DFT results

CH3O(ad) on a Rh(111) slab preloaded with 1.9 C5H4Et groups per nm² (slab cell with a surface area of 1.57 nm²) was studied in rev-vdW-DF2, where its net Bader charge on the adsorbate equals -0.49 e, its work function change on adsorption equals -0.04 eV and its highest harmonic wavenumber of the adsorbate equals 2932 cm-1.
Within r2SCAN+rVV10, CF2 adsorbed on hydroxylated monoclinic ZrO2(001) with 7.5 × 10¹⁴ bridging OH per cm² (coverage 0.93 per nm², reacted: split into CF (on O and Zr) and F (on Zr), 1 C-F bond opened) (remark: not checked against measurements; other products may be lower) is found to have a reactive adsorption energy from the gas (negative if exothermic) of -2.93 eV.
Within harmonic transition-state theory on rev-vdW-DF2, Ru(CO)4(a) → Ru(CO)3(a) + CO(a) on hydrogen-precovered ruthenium (0001) at 9.8 H nm⁻² (slab cell with a surface area of 1.02 nm²) (remark: this method missed its lab check on clean surfaces' barriers; may be too fast, as any rise to the separated fragments isn't counted) is found to have a log10 of the reaction probability per collision from the gas (300 °C, if the layer doesn't block it) of 0.0.
Within r2SCAN ΔSCF on r2SCAN+rVV10 geometries, a C atom (bonded to 3 H and C; one of 2 alike) of intact adsorbed acetylacetone (enol) on clean Si(111)-(2×2) adatom–rest-atom surface (0.65 nm⁻² coverage) (remark: not checked against measurements; the real surface's full reconstruction is left out; at best metastable, as a reacted form is lower) is found to have a core-level C 1s binding-energy shift (relative to C bonded to 3 H and C in gaseous Hacac, a mean over 2 such atoms) of -1.72 eV, an initial-state part of the C 1s shift (relative to C bonded to 3 H and C in gaseous Hacac, a mean over 2 such atoms) of 0.19 eV and a final-state (screening) part of the C 1s shift (relative to C bonded to 3 H and C in gaseous Hacac, a mean over 2 such atoms) of -1.91 eV.
Within rev-vdW-DF2 + harmonic transition-state theory, H out-diffusion at the Cu(100) surface (adsorbed H at 15.4 nm⁻² (9/cell), least-bound atom only, rest left on the surface, outward from its best site 2.15–4.3 Å into the slab to its best site in the top 2.15 Å, tunnelling omitted) (remark: not checked against measurements; metastable, as a structure with another adatom moved lies lower; the saddle leads to a state with another adatom moved) is found to have a log10 of the rate constant in s⁻¹ (200 °C) of 9.9, a log10 of the rate constant in s⁻¹ (300 °C) of 10.4 and a log10 of the rate constant in s⁻¹ (400 °C) of 10.8.
The etch step (*O)3SiF + Cl2(g) → (*O)2SiClF + *OCl (Cl2 breaking the Si-O back bond) on amorphous SiO2 with 4.1 OH per nm² (at the Si that starts bonded to F at 1.59, O at 1.60, O at 1.63 and O at 1.63 Å, whose 1.63 Å bond breaks, 1.45 nm² cell) was studied in transition-state theory on r2SCAN+rVV10 (remark: this method missed its lab check on barriers; a lower path may exist; a spin crossing wasn't calculated; its electronic state is in doubt; one patch of a glass that a learned potential made; one site of one small amorphous model; the reference surface relaxed to a lower form; the surface is metastable, as it has a lower form), where its log10 of the rate of crossing the barrier in s⁻¹ (from the gas at 1 Torr, per free site, 25 °C) equals -41.2, its log10 of the rate of crossing the barrier in s⁻¹ (from the gas at 1 Torr, per free site, 250 °C) equals -22.2, its log10 of the rate of crossing the barrier in s⁻¹ (from the gas at 1 Torr, per free site, 600 °C) equals -11.9, its log10 of the rate constant of crossing the barrier in s⁻¹ (from the adsorbed state, 25 °C) equals -38.2, its log10 of the rate constant of crossing the barrier in s⁻¹ (from the adsorbed state, 250 °C) equals -16.3 and its log10 of the rate constant of crossing the barrier in s⁻¹ (from the adsorbed state, 600 °C) equals -4.7.
Within ωB97M-V//ωB97X-D3(BJ), the gas-phase protolysis MoO2I2 + H2O2 → MoO2(OOH)I + HI (remark: this method missed its lab check on transition metals' reaction enthalpies) is found to have a reaction enthalpy at 298 K of 10.6 kJ/mol, a Gibbs energy of reaction at 100 °C and 1 bar of 14.9 kJ/mol, a Gibbs energy of reaction at 200 °C and 1 bar of 15.8 kJ/mol, a Gibbs energy of reaction at 300 °C and 1 bar of 16.5 kJ/mol and a Gibbs energy of reaction at 400 °C and 1 bar of 17.1 kJ/mol.
An O atom (bonded to 3 In and 1 Ga; 3.51 Å from the defect) at interstitial H (charge -1; as a hydroxyl; nearest metals Ga at 2.5 Å, In at 2.7 Å, Ga at 2.7 Å, In at 2.9 Å and Ga at 3.1 Å) in a-InGaZnO (In:Ga:Zn = 3:1:1) was studied in r²SCAN (remark: not checked against measurements; a learned potential made the glass; it may ionize in a larger cell; metals trap two of the electrons, and in HSE06 such forms are almost never as stable as charge +1; includes a lasting rearrangement of the glass; without the cell's charged background, about 0.2 eV higher per unit of positive charge; with the core hole its sign may differ), where its initial-state O 1s binding-energy shift (relative to its element's mean in the defect-free film) equals 0.14 eV and its initial-state O 1s binding-energy shift (relative to the same atom without the defect) equals -0.12 eV.
A gallium-on-phosphorus antisite defect in zinc blende gallium phosphide [F-43m] (charge +1, spin 3/2, about Td symmetry, nucleus: P with 4 Ga at 2.35 to 2.36 Å, 7.72 Å from the atom with the most spin, mean of 12 alike) was studied in HSE06 (remark: the ground state is unsure; the isotropic part lacks core polarization), where its principal ³¹P hyperfine value (smallest in size) equals 4.74 MHz, its principal ³¹P hyperfine value (middle in size) equals 4.84 MHz and its principal ³¹P hyperfine value (largest in size) equals 10.5 MHz.
Within HSE06, aluminum substituting for hafnium neighboring aluminum substituting for hafnium in monoclinic hafnium oxide [P21/c] (overall spin moment 1 μB when the defect charge is +1, 0 μB when it is 0) (remark: the same atoms are lower as another defect; from an extrapolated curve; such barriers missed their lab check, and real ones can be far lower) is found to have a Marcus capture barrier (electron capture at charge +1) of 2.10 eV.
the aqueous cleavage of the Hf-O bond of HfF3-OHf(OH)3 (a cluster model of HfO2) by HF2⁻ (3 further explicit waters, etchant at 1 mol/L, an alternative to the lowest path found, a path on which the metal first binds the new group) was studied in r2SCAN-D4/SMD//B3LYP-D4 (remark: this method missed its lab check; the metal has fewer neighbors than in many solids, so may react far more easily than its film; the metal may hold too few waters; ωB97M-V's barriers on metals are below measured ones; forms with a further bridge, which can be much lower, were left out), where its Gibbs energy barrier at 25 °C (largest rise from the reactants or any minimum reached first) equals 54.0 kJ/mol.
A W atom (in F4W; bonded to 4 F, and to Co of the surface) of the adsorbed product of the step WF5* → WF4* + F* (earlier: WF6 dissociates at its bond to F) on bare Co(0001) surface (1.19 nm⁻² coverage) was studied in r2SCAN ΔSCF on r2SCAN+rVV10 geometries (remark: its lab check passed, but had no case like this; its calibration, in a metal, may not carry over; the product may have lower forms; less sure for a transition metal in a compound), where its core-level W 4f7/2 binding energy (from the Fermi level, calibrated to one measured line) equals 33.50 eV.
the reaction AlH3(N(CH3)3)* → AlH3* + N(CH3)3* on Al-terminated θ-CuAl2(001) precovered with 6.2 I per nm² (slab cell with a surface area of 1.46 nm²) was studied in r2SCAN+rVV10//rev-vdW-DF2 (remark: the same calculation in rev-vdW-DF2 missed its lab check on clean surfaces' barriers; the layer rearranges into a higher form than its reference, and a lower one may exist; the surface itself rearranges; no saddle, and the path may rise further), where its energy of the proposed path's top above the adsorbed reactant equals 0.84 eV.
Within HSE06, manganese substituting for gallium neighboring calcium substituting for gallium in wurtzite gallium nitride [P63mc] (net charge 0, electron spin 3/2, roughly Cs local symmetry) is found to have a net spin on all the Ca atoms of 0.00 electrons, a net spin on all the Ga atoms of 0.10 electrons, a net spin on all the Mn atoms of 3.03 electrons and a net spin on all the N atoms of -0.13 electrons.
the polar Pca2₁ phase of Hf0.25Zr0.75O2 with 3.12 cat.% Ti (zero stress, one Zr24Hf7TiO64 SQS supercell, coherent switching path through the t-phase) was studied in r2SCAN+rVV10 (remark: this method missed its lab check; real films switch at far lower fields), where its intrinsic coercive field from the path's steepest slope (forward) equals 11.8 MV/cm and its intrinsic coercive field from the path's steepest slope (backward) equals 11.5 MV/cm.
R3m InGaZnO4 with 6.25% of the O atoms replaced by Br (3.1×10²¹ cm⁻³) (Ga and Zn each in their own layers, supercell of neutral dopants, 3m dopant site with 1 Ga and 3 Zn nearest neighbors, lattice constants from undoped r2SCAN, SOC not included) was studied in TASK on r2SCAN geometries (remark: the same calculation in HSE06 missed its lab check; the structure may be peculiar to so small a cell), where its optical effective mass along c (undoped host with as many electrons in rigid bands) equals 1.07 m_e and its optical effective mass perpendicular to c (undoped host with as many electrons in rigid bands) equals 0.549 m_e.
the transfer of one hydrogen atom from SiH2Cl2* to the surface, leaving SiHCl2*, on NiSi(111) (Ni/Si-terminated, 2.6 preadsorbed PF3/nm²) (slab cell with a surface area of 1.16 nm²) was studied in r2SCAN+rVV10//rev-vdW-DF2 (remark: not checked against measurements), where its reaction energy (each species adsorbed separately) equals -1.55 eV.
the reaction Mo((CH3)3CN)Cl2* → Mo((CH3)3CN)Cl* + Cl* on Mo(110) was studied in RPBE//rev-vdW-DF2 (remark: a bond is so stretched that an adsorbate may be little more than its pieces; no saddle, as the path falls straight to the products; the top lies below the separated reactants or products), where its energy of the proposed path's top above the adsorbed reactant equals -0.03 eV.
Within HSE06 ΔSCF on r2SCAN+rVV10 geometries, a C atom (in C2H6ClSi; bonded to 3 H and Si; one of 2 alike) of reacted SiMe3Cl (split into C2H6ClSi (on C and Si) and CH3 (on Si)) on adsorbate-free 4H-SiC(11-20) surface (0.93 nm⁻² coverage) (remark: its lab check passed, but had no case like this; other products may be lower) is found to have a core-level C 1s binding energy (from the vacuum level of the adsorbate-free surface, calibrated to one measured line) of 289.98 eV and a core-level C 1s binding-energy shift (relative to the substrate's own line) of 2.09 eV.
Within HSE06 on r2SCAN+rVV10 geometries, polar o-HfO2 co-doped on the cation sublattice with Ba (3.12%) and Mo (3.12%) (0 GPa, one Hf30BaMoO64 quasirandom supercell, lowest of the unconstrained ferroelectric switching paths found, 32 formula units) (remark: not checked against measurements) is found to have a switching barrier of 27.7 meV per formula unit.
Within r2SCAN+rVV10, Cr adatom on freestanding pristine 1H-WSe2 monolayer, biaxially stretched by 6% (at the highest point of the minimum-energy path through the sheet) (remark: the top is a crossing of two electronic states) is found to have a deformation energy of the sheet of 1.78 eV.
Within RPBE//r2SCAN+rVV10, a neutral Bi atom on Si's site in clean Si(001) 2×1 surface terminated by two atomic layers of Ge (in-plane supercell area 2.36 nm²) (remark: r2SCAN+rVV10 missed its lab check; includes a rearrangement of the surface; may include the trapping of the dopant's carrier; the reference's carrier lies at the surface, so it depends on that one's depth) is found to have a segregation energy from the ninth atomic layer to the third atomic layer (under a dimer row) (negative if favourable) of -0.66 eV.
Within r²SCAN, near-interfacial Ga_i defect in an a-HfO2/a-In3GaZn2O8 stack (3.5 Å into the amorphous HfO2 from interface 1, bonded to 5 O at charge +3, bonded to 1 Hf + 3 O at charge +1) (remark: one site in one model; shallow levels aren't counted) is found to have a stable charge across the gap of amorphous In3GaZn2O8 of 3 e.
Within HSE06 on r2SCAN+rVV10 geometries, Y-doped polar orthorhombic Hf0.5Zr0.5O2 (Pca2₁) with Y on 12.5% of cation sites and charge-compensating vacancies on 3.12% of O sites (in-plane lattice fixed to the polar phase's (111) plane at +2% biaxial strain, most stable orientation of this phase, one Hf14Zr14Y4O62 special quasirandom structure) (remark: not checked against measurements; the polar phase is strongly distorted; the best-oriented polar phase is strongly distorted) is found to have an energy relative to the polar Pca21 film of 0.0 meV per formula unit.